Calculated properties

[r2SCAN+D3(BJ)] BiSb5Se9 (Cm, No. 8): volume = 27.4 Å³ per atom